Computed values

At the PET-MAD-S 1.6 (machine-learned potential) level, HfZrN2 [#187] shows a ΔE relative to the P3m1 configuration of 3.325 meV atom⁻¹. According to MACE-MPA-0 (machine-learned potential), Zr2SSe3 [#164] (P-3m1 order with 12% unlike pairs) (remark: doubtful: it includes the strain energy of another functional's geometry) has a ΔE relative to the P3m1 configuration of 9.775 meV atom⁻¹. According to revPBE, W2S3Se [P-6m2] (P-6m2 order with 15% unlike pairs) (remark: doubtful: it includes the strain energy of another functional's geometry) has a ΔE relative to the P3m1 configuration of 1.675 meV atom⁻¹. At the DFT (PBE) level, HfZrTiN3 [#164] (P-3m1 order with 33% unlike pairs) (remark: doubtful: it includes the strain energy of another functional's geometry) shows a ΔE relative to the P3m1 configuration of 1.014 meV atom⁻¹. According to GFN1-xTB (tight binding), WSSe [#164] (P-3m1 order with 15% unlike pairs) (remark: doubtful: it relaxed to a cell whose proportions differ from the given one's by over 8%) has a ΔE relative to the P3m1 configuration of -6.847 meV atom⁻¹.